Computed values

We ran ωB97X-D3(BJ) on gaseous MoBr3 and found that its dipole moment μ is 0.01 D.